GGA-PBE predicts that Y3GaN4 (P-43m) has an enthalpy of formation of -1.1 eV per atom.
PET-OMat-S (machine-learned potential) gives LaScGaN₃ (P3m1) an enthalpy of formation of -1.0 eV per atom.